Calculated properties

With HSE06 (partly with r2SCAN force constants) + T-matrix and Boltzmann transport, we obtain for Ru incorporated on the Al sublattice in AlAs ([defect] = 1×10²⁰ cm⁻³, q = +1, ignoring scattering from mobile carriers) (remark: the same calculation in r2SCAN missed its lab check on dopants that give free carriers; the defect's scattering is probably a little low) a mean phonon-defect scattering rate τ⁻¹ at 0.5 THz from the force-constant perturbation VK alone of 0.0020 ns⁻¹, a mean phonon-defect scattering rate τ⁻¹ at 1 THz from the force-constant perturbation VK alone of 0.031 ns⁻¹, a mean phonon-defect scattering rate τ⁻¹ at 1.5 THz from the force-constant perturbation VK alone of 0.24 ns⁻¹, a mean phonon-defect scattering rate τ⁻¹ at 2 THz from the force-constant perturbation VK alone of 1.8 ns⁻¹, a mean phonon-defect scattering rate τ⁻¹ at 3 THz from the force-constant perturbation VK alone of 13 ns⁻¹ and a mean phonon-defect scattering rate τ⁻¹ at 4 THz from the force-constant perturbation VK alone of 20 ns⁻¹. Calculations on B on Zn's site in ZnInGaO4 (R3m) (ordered model, charge +1, no free-carrier scattering, 1e20 defects/cm³) with HSE06 (partly with r2SCAN force constants) + T-matrix and Boltzmann transport (remark: the same calculation in r2SCAN missed its lab check on dopants that give free carriers; the defect's scattering is probably a little low; the real, disordered material conducts heat much less well) yield a mean phonon-defect scattering rate τ⁻¹ at 0.5 THz from the force-constant perturbation VK alone of 0.050 ns⁻¹, a mean phonon-defect scattering rate τ⁻¹ at 1 THz from the force-constant perturbation VK alone of 1.1 ns⁻¹, a mean phonon-defect scattering rate τ⁻¹ at 1.5 THz from the force-constant perturbation VK alone of 9.4 ns⁻¹, a mean phonon-defect scattering rate τ⁻¹ at 2 THz from the force-constant perturbation VK alone of 110 ns⁻¹, a mean phonon-defect scattering rate τ⁻¹ at 3 THz from the force-constant perturbation VK alone of 75 ns⁻¹ and a mean phonon-defect scattering rate τ⁻¹ at 4 THz from the force-constant perturbation VK alone of 92 ns⁻¹. With HSE06 (partly with r2SCAN force constants) + T-matrix and Boltzmann transport, we obtain for a Cl substitutional in diamond (C) (1 × 10^20 defects per cm^3, each with charge -1 and 2 unpaired electrons, no phonon scattering by free carriers) (remark: the same calculation in r2SCAN missed its lab check on dopants that give free carriers; leaves out scattering by the defect's spin or reorientation; from a small supercell, whose images affect the defect strongly) a mean phonon-defect scattering rate τ⁻¹ at 4 THz from the force-constant perturbation VK alone of 0.43 ns⁻¹, a mean phonon-defect scattering rate τ⁻¹ at 6 THz from the force-constant perturbation VK alone of 2.5 ns⁻¹, a mean phonon-defect scattering rate τ⁻¹ at 8 THz from the force-constant perturbation VK alone of 10 ns⁻¹, a mean phonon-defect scattering rate τ⁻¹ at 12 THz from the force-constant perturbation VK alone of 150 ns⁻¹, a mean phonon-defect scattering rate τ⁻¹ at 16 THz from the force-constant perturbation VK alone of 190 ns⁻¹ and a mean phonon-defect scattering rate τ⁻¹ at 24 THz from the force-constant perturbation VK alone of 140 ns⁻¹. Calculations on Ti incorporated on the Al sublattice in AlN ([defect] = 1×10²⁰ cm⁻³, q = +1, ignoring scattering from mobile carriers) with PBEsol (partly with r2SCAN force constants) + T-matrix and Boltzmann transport (remark: the same calculation in r2SCAN missed its lab check on dopants that give free carriers; the defect's scattering is probably a little low) yield a mean phonon-defect scattering rate τ⁻¹ at 2 THz from the force-constant perturbation VK alone of 0.18 ns⁻¹, a mean phonon-defect scattering rate τ⁻¹ at 3 THz from the force-constant perturbation VK alone of 0.86 ns⁻¹, a mean phonon-defect scattering rate τ⁻¹ at 4 THz from the force-constant perturbation VK alone of 2.5 ns⁻¹, a mean phonon-defect scattering rate τ⁻¹ at 6 THz from the force-constant perturbation VK alone of 13 ns⁻¹, a mean phonon-defect scattering rate τ⁻¹ at 8 THz from the force-constant perturbation VK alone of 19 ns⁻¹ and a mean phonon-defect scattering rate τ⁻¹ at 12 THz from the force-constant perturbation VK alone of 18 ns⁻¹. Calculations on N at an interstitial site in AsGa ([defect] = 1×10²⁰ cm⁻³, q = -1, ignoring scattering from mobile carriers) with r2SCAN + T-matrix and Boltzmann transport (remark: this method missed its lab check on dopants that give free carriers; the defect's scattering is probably a little low; rough, as an atom is too loosely held to be harmonic) yield a mean phonon-defect scattering rate τ⁻¹ at 0.5 THz from the force-constant perturbation VK alone of 0.34 ns⁻¹, a mean phonon-defect scattering rate τ⁻¹ at 1 THz from the force-constant perturbation VK alone of 17 ns⁻¹, a mean phonon-defect scattering rate τ⁻¹ at 1.5 THz from the force-constant perturbation VK alone of 140 ns⁻¹, a mean phonon-defect scattering rate τ⁻¹ at 2 THz from the force-constant perturbation VK alone of 70 ns⁻¹, a mean phonon-defect scattering rate τ⁻¹ at 3 THz from the force-constant perturbation VK alone of 51 ns⁻¹ and a mean phonon-defect scattering rate τ⁻¹ at 4 THz from the force-constant perturbation VK alone of 10 ns⁻¹. With PBEsol (partly with r2SCAN force constants) + T-matrix and Boltzmann transport, we obtain for Er incorporated on the Si sublattice in 3C-CSi ([defect] = 1×10²⁰ cm⁻³, q = -1, ignoring scattering from mobile carriers) (remark: the same calculation in r2SCAN missed its lab check on dopants that give free carriers; the defect's scattering is probably a little low; from a small supercell, whose images affect the defect strongly) a mean phonon-defect scattering rate τ⁻¹ at 2 THz from the force-constant perturbation VK alone of 0.41 ns⁻¹, a mean phonon-defect scattering rate τ⁻¹ at 3 THz from the force-constant perturbation VK alone of 2.6 ns⁻¹, a mean phonon-defect scattering rate τ⁻¹ at 4 THz from the force-constant perturbation VK alone of 13 ns⁻¹, a mean phonon-defect scattering rate τ⁻¹ at 6 THz from the force-constant perturbation VK alone of 230 ns⁻¹, a mean phonon-defect scattering rate τ⁻¹ at 8 THz from the force-constant perturbation VK alone of 130 ns⁻¹ and a mean phonon-defect scattering rate τ⁻¹ at 12 THz from the force-constant perturbation VK alone of 34 ns⁻¹. Calculations on F incorporated on the O sublattice in corundum (Al2O3) (charge state -1, off-site F (interstitial–vacancy-like), free-carrier scattering neglected, defect concentration 1×10²⁰ cm⁻³) with r2SCAN + T-matrix and Boltzmann transport (remark: this method missed its lab check on dopants that give free carriers; the defect's scattering is probably a little low) yield a mean phonon-defect scattering rate τ⁻¹ at 2 THz from the force-constant perturbation VK alone of 12 ns⁻¹, a mean phonon-defect scattering rate τ⁻¹ at 3 THz from the force-constant perturbation VK alone of 290 ns⁻¹, a mean phonon-defect scattering rate τ⁻¹ at 4 THz from the force-constant perturbation VK alone of 110 ns⁻¹, a mean phonon-defect scattering rate τ⁻¹ at 6 THz from the force-constant perturbation VK alone of 180 ns⁻¹, a mean phonon-defect scattering rate τ⁻¹ at 8 THz from the force-constant perturbation VK alone of 140 ns⁻¹ and a mean phonon-defect scattering rate τ⁻¹ at 12 THz from the force-constant perturbation VK alone of 170 ns⁻¹. With HSE06 (partly with r2SCAN force constants) + T-matrix and Boltzmann transport, we obtain for a Ta substitutional in Si (1×10²⁰ cm⁻³ defects in the +1 charge state, Ta displaced from the lattice site on relaxation, without phonon–carrier scattering) (remark: the same calculation in r2SCAN missed its lab check on dopants that give free carriers; from a small supercell, whose images affect the defect strongly) a mean phonon-defect scattering rate τ⁻¹ at 1 THz from the force-constant perturbation VK alone of 0.23 ns⁻¹, a mean phonon-defect scattering rate τ⁻¹ at 1.5 THz from the force-constant perturbation VK alone of 1.3 ns⁻¹, a mean phonon-defect scattering rate τ⁻¹ at 2 THz from the force-constant perturbation VK alone of 5.3 ns⁻¹, a mean phonon-defect scattering rate τ⁻¹ at 3 THz from the force-constant perturbation VK alone of 80 ns⁻¹, a mean phonon-defect scattering rate τ⁻¹ at 4 THz from the force-constant perturbation VK alone of 140 ns⁻¹ and a mean phonon-defect scattering rate τ⁻¹ at 6 THz from the force-constant perturbation VK alone of 110 ns⁻¹. With HSE06 (partly with r2SCAN force constants) + T-matrix and Boltzmann transport, we obtain for C incorporated on the O sublattice in alpha-Ga2O3 (R-3c) (charge state +4, off-site C (interstitial–vacancy-like), free-carrier scattering neglected, defect concentration 1×10²⁰ cm⁻³) (remark: the same calculation in r2SCAN missed its lab check on dopants that give free carriers; the defect's scattering is probably a little low) a mean phonon-defect scattering rate τ⁻¹ at 1.5 THz from the force-constant perturbation VK alone of 51 ns⁻¹, a mean phonon-defect scattering rate τ⁻¹ at 2 THz from the force-constant perturbation VK alone of 250 ns⁻¹, a mean phonon-defect scattering rate τ⁻¹ at 3 THz from the force-constant perturbation VK alone of 380 ns⁻¹, a mean phonon-defect scattering rate τ⁻¹ at 4 THz from the force-constant perturbation VK alone of 260 ns⁻¹, a mean phonon-defect scattering rate τ⁻¹ at 6 THz from the force-constant perturbation VK alone of 250 ns⁻¹ and a mean phonon-defect scattering rate τ⁻¹ at 8 THz from the force-constant perturbation VK alone of 280 ns⁻¹. Calculations on C incorporated on the Zn sublattice in OZn (1×10²⁰ cm⁻³ defects in the +2 charge state, C displaced from the lattice site on relaxation, without phonon–carrier scattering) with HSE06 (partly with r2SCAN force constants) + T-matrix and Boltzmann transport (remark: the same calculation in r2SCAN missed its lab check on dopants that give free carriers; the defect's scattering is probably a little low; rough, as an atom is too loosely held to be harmonic) yield a mean phonon-defect scattering rate τ⁻¹ at 1.5 THz from the force-constant perturbation VK alone of 160 ns⁻¹, a mean phonon-defect scattering rate τ⁻¹ at 2 THz from the force-constant perturbation VK alone of 130 ns⁻¹, a mean phonon-defect scattering rate τ⁻¹ at 3 THz from the force-constant perturbation VK alone of 110 ns⁻¹ and a mean phonon-defect scattering rate τ⁻¹ at 4 THz from the force-constant perturbation VK alone of 120 ns⁻¹. With HSE06 (partly with r2SCAN force constants) + T-matrix and Boltzmann transport, we obtain for Fe incorporated on the Si sublattice in beta-N4Si3 (1 × 10^20 defects per cm^3, each with charge -2 and 4 unpaired electrons, no phonon scattering by free carriers) (remark: the same calculation in r2SCAN missed its lab check on dopants that give free carriers; the defect's scattering is probably a little low; leaves out scattering by the defect's spin or reorientation; this method makes the pure crystal's conductivity far too high) a mean phonon-defect scattering rate τ⁻¹ at 2 THz from the force-constant perturbation VK alone of 1.2 ns⁻¹, a mean phonon-defect scattering rate τ⁻¹ at 3 THz from the force-constant perturbation VK alone of 17 ns⁻¹, a mean phonon-defect scattering rate τ⁻¹ at 4 THz from the force-constant perturbation VK alone of 45 ns⁻¹, a mean phonon-defect scattering rate τ⁻¹ at 6 THz from the force-constant perturbation VK alone of 240 ns⁻¹, a mean phonon-defect scattering rate τ⁻¹ at 8 THz from the force-constant perturbation VK alone of 190 ns⁻¹ and a mean phonon-defect scattering rate τ⁻¹ at 12 THz from the force-constant perturbation VK alone of 140 ns⁻¹. Calculations on O on P's site in zinc-blende BP (F-43m) (neutral, 1 unpaired electron, 1e20 defects/cm³) with PBEsol (partly with r2SCAN force constants) + T-matrix and Boltzmann transport (remark: the same calculation in r2SCAN missed its lab check; leaves out scattering by the defect's spin or reorientation; from a small supercell, whose images affect the defect strongly) yield a mean phonon-defect scattering rate τ⁻¹ at 1.5 THz from the force-constant perturbation VK alone of 0.082 ns⁻¹, a mean phonon-defect scattering rate τ⁻¹ at 2 THz from the force-constant perturbation VK alone of 0.27 ns⁻¹, a mean phonon-defect scattering rate τ⁻¹ at 3 THz from the force-constant perturbation VK alone of 1.6 ns⁻¹, a mean phonon-defect scattering rate τ⁻¹ at 4 THz from the force-constant perturbation VK alone of 6.4 ns⁻¹, a mean phonon-defect scattering rate τ⁻¹ at 6 THz from the force-constant perturbation VK alone of 82 ns⁻¹ and a mean phonon-defect scattering rate τ⁻¹ at 8 THz from the force-constant perturbation VK alone of 73 ns⁻¹. Calculations on Ga incorporated on the In sublattice in c-In2O3 (In(S6) site, charge q = 0, n_def = 1e20 cm⁻³) with PBEsol (partly with r2SCAN force constants) + T-matrix and Boltzmann transport (remark: the same calculation in r2SCAN missed its lab check) yield a mean phonon-defect scattering rate τ⁻¹ at 0.5 THz from the force-constant perturbation VK alone of 0.0023 ns⁻¹, a mean phonon-defect scattering rate τ⁻¹ at 1 THz from the force-constant perturbation VK alone of 0.036 ns⁻¹, a mean phonon-defect scattering rate τ⁻¹ at 1.5 THz from the force-constant perturbation VK alone of 0.21 ns⁻¹, a mean phonon-defect scattering rate τ⁻¹ at 2 THz from the force-constant perturbation VK alone of 0.82 ns⁻¹, a mean phonon-defect scattering rate τ⁻¹ at 3 THz from the force-constant perturbation VK alone of 7.6 ns⁻¹ and a mean phonon-defect scattering rate τ⁻¹ at 4 THz from the force-constant perturbation VK alone of 8.8 ns⁻¹. Calculations on B incorporated on the Sb sublattice in GaSb ([defect] = 1×10²⁰ cm⁻³, q = -2, ignoring scattering from mobile carriers) with HSE06 (partly with r2SCAN force constants) + T-matrix and Boltzmann transport (remark: the same calculation in r2SCAN missed its lab check on dopants that give free carriers; the defect's scattering is probably a little low) yield a mean phonon-defect scattering rate τ⁻¹ at 0.5 THz from the force-constant perturbation VK alone of 0.011 ns⁻¹, a mean phonon-defect scattering rate τ⁻¹ at 1 THz from the force-constant perturbation VK alone of 0.30 ns⁻¹, a mean phonon-defect scattering rate τ⁻¹ at 1.5 THz from the force-constant perturbation VK alone of 7.9 ns⁻¹, a mean phonon-defect scattering rate τ⁻¹ at 2 THz from the force-constant perturbation VK alone of 48 ns⁻¹ and a mean phonon-defect scattering rate τ⁻¹ at 3 THz from the force-constant perturbation VK alone of 38 ns⁻¹. Calculations on Sb incorporated on the Ga sublattice in GaP ([defect] = 1×10²⁰ cm⁻³, q = +2, ignoring scattering from mobile carriers) with PBEsol (partly with r2SCAN force constants) + T-matrix and Boltzmann transport (remark: the same calculation in r2SCAN missed its lab check on dopants that give free carriers; the defect's scattering is probably a little low) yield a mean phonon-defect scattering rate τ⁻¹ at 0.5 THz from the force-constant perturbation VK alone of 0.0019 ns⁻¹, a mean phonon-defect scattering rate τ⁻¹ at 1 THz from the force-constant perturbation VK alone of 0.038 ns⁻¹, a mean phonon-defect scattering rate τ⁻¹ at 1.5 THz from the force-constant perturbation VK alone of 0.23 ns⁻¹, a mean phonon-defect scattering rate τ⁻¹ at 2 THz from the force-constant perturbation VK alone of 1.6 ns⁻¹ and a mean phonon-defect scattering rate τ⁻¹ at 3 THz from the force-constant perturbation VK alone of 35 ns⁻¹. Calculations on Cu on Mg's site in MgO (Fm-3m) (charge -1, no free-carrier scattering, 1e20 defects/cm³) with HSE06 (partly with r2SCAN force constants) + T-matrix and Boltzmann transport (remark: the same calculation in r2SCAN missed its lab check on dopants that give free carriers; the defect's scattering is probably a little low) yield a mean phonon-defect scattering rate τ⁻¹ at 2 THz from the force-constant perturbation VK alone of 0.26 ns⁻¹, a mean phonon-defect scattering rate τ⁻¹ at 3 THz from the force-constant perturbation VK alone of 1.3 ns⁻¹, a mean phonon-defect scattering rate τ⁻¹ at 4 THz from the force-constant perturbation VK alone of 6.9 ns⁻¹, a mean phonon-defect scattering rate τ⁻¹ at 6 THz from the force-constant perturbation VK alone of 93 ns⁻¹, a mean phonon-defect scattering rate τ⁻¹ at 8 THz from the force-constant perturbation VK alone of 68 ns⁻¹ and a mean phonon-defect scattering rate τ⁻¹ at 12 THz from the force-constant perturbation VK alone of 97 ns⁻¹.